r2SCAN ΔSCF on r2SCAN+rVV10 geometries gives an I atom (bonded to Al of the surface) of reacted SiH2I2 (split into H2ISi (on Al and N) and I (on Al)) on pristine AlN (10-10) facet (coverage = 1.08/nm2) (remark: not checked against measurements; other products may be lower) a core-level I 3d5/2 binding-energy shift (relative to I bonded to Si in gaseous SiH2I2) of -2.12 eV, an initial-state part of the I 3d5/2 shift (relative to I bonded to Si in gaseous SiH2I2) of -0.71 eV and a final-state (screening) part of the I 3d5/2 shift (relative to I bonded to Si in gaseous SiH2I2) of -1.41 eV.
PBEsol ΔSCF on r2SCAN+rVV10 geometries predicts that an I atom (in I2Si; bonded to Si, and to Co of the surface) of reacted SiI4 (split into I2Si (on Co and Si) and 2 × I (on Co and Si)) on clean Si-Co-Si trilayer-terminated CoSi2(111) (coverage = 0.91/nm2) (remark: not checked against measurements; other products may be lower) has a core-level I 3d5/2 binding-energy shift (relative to I bonded to Si in gaseous SiI4, after adding the adsorbate-free surface's work function) of -1.25 eV.
RPBE ΔSCF on r2SCAN+rVV10 geometries gives an I atom (in a molecule with no bond to the surface; bonded to Hf; one of 4 alike) of intact adsorbed HfI4 on Ru(0001) slab with H adatoms in threefold fcc sites at full monolayer coverage (coverage = 0.99/nm2) (remark: not checked against measurements; a charge-transfer final state, so the main line may lie higher) a core-level I 3d5/2 binding-energy shift (relative to I bonded to Hf in gaseous HfI4, after adding the adsorbate-free surface's work function) of -1.27 eV.
PBEsol ΔSCF on r2SCAN+rVV10 geometries gives an I atom (bonded to Ti) of intact adsorbed TiI4 on bare Si(100), with buckled dimers (p(2×2)) (coverage 0.85 per nm²) (remark: not checked against measurements; at best metastable, as a reacted form is lower; a charge-transfer final state, so the main line may lie higher) a core-level I 3d5/2 binding-energy shift (relative to I bonded to Ti in gaseous titanium tetraiodide) of -1.94 eV.
r2SCAN ΔSCF on r2SCAN+rVV10 geometries gives an I atom (bonded to Si; accepting an H bond from O; one of 3 alike) of intact adsorbed SiI4 on amorphous HfO2 with 6.7 OH per nm² (coverage 0.84 per nm²) (remark: not checked against measurements; one small patch, and a learned potential made the glass; at best metastable, as a reacted form is lower) a core-level I 3d5/2 binding-energy shift (relative to I bonded to Si in gaseous SiI4) of -3.23 eV, an initial-state part of the I 3d5/2 shift (relative to I bonded to Si in gaseous SiI4) of -2.07 eV and a final-state (screening) part of the I 3d5/2 shift (relative to I bonded to Si in gaseous SiI4) of -1.16 eV.
PBEsol ΔSCF on r2SCAN+rVV10 geometries gives an I atom (bonded to H, and to Cu of the surface) of intact adsorbed HI on pristine copper (111) substrate (coverage = 1.14/nm2) (remark: not checked against measurements; at best metastable, as a reacted form is lower) a core-level I 3d5/2 binding-energy shift (relative to I bonded to H in gaseous HI, after adding the adsorbate-free surface's work function) of -1.92 eV.